Simulation summary

Calculations on a (110) film of PtSi (about 8 Å thick, with Ge for the outermost Si) with r2SCAN yield an E_vac − E_F of 4.8 eV. With r2SCAN, we obtain for the (110) surface of Ga2PSb (I-42d) (16.3 Å film) a valence band maximum below the vacuum level of 5.1 eV. Calculations on TiRe2S3Se3 (Cm, no. 8) with r²SCAN+D3(BJ) yield an average distance from Re to its 6 nearest neighbors of 2.461 Å. Calculations on ScRhNi4 (F-43m) with HSE03 (remark: doubtful: the cells may be in different spin or electronic states, so their differences needn't come from the stated change) yield an average DOS within approximately ±0.4 eV of the Fermi level of 0.684 states/eV per atom, a spin polarization near E_F of -61.53 % and a highest spin magnetic moment among all atomic sites of 0.746 Bohr magnetons.